First-principles data

r²SCAN + SOC run on Cd2SnGeP4 [I-4, #82], n-type conduction finished: Seebeck coefficient at 900 K (doping 1e+18 per cm³) = -362 μV/K, Seebeck coefficient at 900 K (doping 1e+19 per cm³) = -192 μV/K, Seebeck coefficient at 900 K (doping 1e+20 per cm³) = -140 μV/K
HSE06 run on TlHoS2 [R-3m, #166], n-type conduction finished: Seebeck coefficient at 900 K (doping 1e+18 per cm³) = -720 μV/K, Seebeck coefficient at 900 K (doping 1e+19 per cm³) = -522 μV/K, Seebeck coefficient at 900 K (doping 1e+20 per cm³) = -325 μV/K, Seebeck coefficient at 900 K (doping 1e+21 per cm³) = -145 μV/K
r²SCAN + SOC run on BaIr2B2 [I4/mmm], electrons (remark: The undoped crystal's own electrons and holes change the coefficient by 10 μV/K or more up to 10²¹ per cm³ at 300 K, up to 10²¹ at 600 K and up to 10²¹ at 900 K, and the second set's often at heavier doping and lower temperature too. Those values, of which some even have their sign reversed, hang on the overlap, and on giving electrons and holes the same relaxation time. r2SCAN can close a real gap. HSE06 gives these bands no gap) finished: Seebeck coefficient at 900 K (doping 1e+18 per cm³) = 10 μV/K, Seebeck coefficient at 900 K (doping 1e+19 per cm³) = 10 μV/K, Seebeck coefficient at 900 K (doping 1e+20 per cm³) = 10 μV/K, Seebeck coefficient at 900 K (doping 1e+21 per cm³) = 4 μV/K
HSE06 + SOC run on CaSnF6 [R-3, #148], p-type carriers (remark: The holes are so heavy that they may hop rather than move in bands, which the calculation assumes) finished: Seebeck coefficient at 900 K (doping 1e+18 per cm³) = 950 μV/K, Seebeck coefficient at 900 K (doping 1e+19 per cm³) = 752 μV/K, Seebeck coefficient at 900 K (doping 1e+20 per cm³) = 554 μV/K, Seebeck coefficient at 900 K (doping 1e+21 per cm³) = 355 μV/K